YInS2 (space group R3m), electrons by HSE06+SOC -> maximum PF/τ at room temperature 27 ×10¹⁰ W/(m K² s), maximum PF/τ at 600 K 58 ×10¹⁰ W/(m K² s), maximum PF/τ at 900 K 78 ×10¹⁰ W/(m K² s)